First-principles data

Calculations on BMe3 adsorbed on bare Ru(0001) (molecular adsorption, coverage 0.99 nm⁻²) with r2SCAN+rVV10 yield a minimum B-Ru distance between adsorbate B and surface Ru of 2.53 Å, a minimum C-Ru distance between adsorbate C and surface Ru of 2.38 Å, a minimum H-Ru distance between adsorbate H and surface Ru of 1.88 Å, a largest-magnitude change in C-H bond length on adsorption (signed) of 0.071 Å and a largest-magnitude change in B-C bond length on adsorption (signed) of 0.050 Å.